With SevenNet-l3i5+D3(BJ) (machine-learned potential), we obtain for the (10-10) surface of wurtzite InN (P63mc) (6.1 Å film) a surface energy of 1.4 J/m². Calculations on the NbW2CrP2 (110) surface (P4mm, tetragonal) (6.8 Å thick layer) with DFT (r2SCAN) (remark: doubtful) yield a surface energy of 1.7 J/m². Calculations on the W2TiVO8 (010) surface (Cmmm, orthorhombic) (6.9 Å thick layer) with DFT-PBE (remark: doubtful) yield a surface energy of 0.7 J/m². Calculations on the (10-11) surface of PtCu (R-3m) (6.9 Å film) with SevenNet-0 (machine-learned potential) yield a surface energy of 1.6 J/m². As measured, Mo (bcc, Im-3m) has a mean surface energy of 2.2 J/m². Calculations on a (001) slab of molybdenum (Mo) (Im-3m, cubic) (11.1 Å thick layer) with DFT (LDA) (remark: doubtful: it includes the strain energy of another functional's geometry) yield a surface energy of 3.7 J/m². Experimentally, Al (fcc, Fm-3m) has a mean surface energy of 1.14 J/m². Calculations on the hexagonal close-packed aluminum (10-10) surface (12.3 Å thick layer) with EAM (force field) yield a surface energy of 0.9 J/m². Calculations on the HfMoN2 (11-20) surface (P-6m2, hexagonal) (7.3 Å thick layer) with DFT (r2SCAN) yield a surface energy of 2.4 J/m². With SevenNet-l3i5 (machine-learned potential), we obtain for the IrCo2Ag (110) surface (Pmmm, orthorhombic) (8.5 Å thick layer) a surface energy of 1.7 J/m². With DFT (LDA), we obtain for the ordered Al0.75In0.25 (100) surface (I4/mmm, tetragonal) (8.4 Å thick layer) (remark: doubtful: it includes the strain energy of another functional's geometry) a surface energy of 0.9 J/m². With DFT-PBE, we obtain for the ordered ZnS0.5Se0.5 (11-20) surface (R3m, rhombohedral) (5.9 Å thick layer) a surface energy of 0.4 J/m². With MACE-MPA-0 (machine-learned potential), we obtain for the MnP-type platinum silicide (010) surface (9.0 Å thick layer) a surface energy of 1.5 J/m². Calculations on the CoAl2 (11-20) surface (P-3m1, trigonal) (4.1 Å thick layer) with DFT (LDA) (remark: doubtful: it includes the strain energy of another functional's geometry) yield a surface energy of 1.9 J/m². Calculations on the Ga3P2As (100) surface (I-4m2, tetragonal) (7.8 Å thick layer) with DFT-PBEsol yield a surface energy of 0.8 J/m². Calculations on the ordered InP0.5As0.5 (11-20) surface (P3m1, trigonal) (4.2 Å thick layer) with DFT-PBEsol yield a surface energy of 0.5 J/m². With DFT (r2SCAN), we obtain for the B31 nickel monosilicide (001) surface (14.0 Å thick layer) a surface energy of 2.0 J/m². Calculations on the rutile iridium oxide (001) surface (8.0 Å thick layer) with DFT-PBE yield a surface energy of 2.5 J/m². With DFT-PBEsol, we obtain for the (11-20) surface of NiCdZnSn (P3m1) (4.2 Å film) a surface energy of 0.9 J/m². With PET-OMat-S (machine-learned potential), we obtain for a (111) slab of isoferroplatinum (Pt3Fe) (6.7 Å thick layer) (remark: not the ground state) a surface energy of 1.6 J/m². As measured, Au (Fm-3m) has a mean surface energy of 1.41 J/m² (at melting point, in vacuum, zero creep). Calculations on the fcc gold (111) surface (14.4 Å thick layer) with CHGNet 0.3.0 (machine-learned potential) yield a surface energy of 0.4 J/m². With PBEsol+D3, we obtain for the Na2MgCl4 (100) surface (Pbam, orthorhombic) (13.7 Å thick layer) (remark: doubtful: it includes the strain energy of another functional's geometry) a surface energy of 0.6 J/m². With DFT-PBEsol, we obtain for the HfTi2N3 (010) surface (C2/c, monoclinic) (9.2 Å thick layer) a surface energy of 2.9 J/m². Calculations on the PdHfO3 (11-20) surface (R-3, rhombohedral) (8.2 Å thick layer) with DFT (r2SCAN) (remark: doubtful: it includes the strain energy of another functional's geometry) yield a surface energy of 0.0 J/m². Calculations on the TaRuN (100) surface (P4/nmm, tetragonal) (7.6 Å thick layer) with DFT-PBE yield a surface energy of 2.5 J/m². With EAM (force field), we obtain for the AgAl (10-10) surface (R-3m, rhombohedral) (5.1 Å thick layer) a surface energy of 1.1 J/m².